Simulation summary

HSE06 gives the complex formed by antimony at a substitutional site and carbon at an interstitial site in Si (charge-state-specific ground-state geometry) (remark: a charge isn't stable at this strain) a (0/-1) transition level above the valence band maximum under +2% biaxial (001) in-plane strain, for the lowest-energy orientation of 0.899 eV.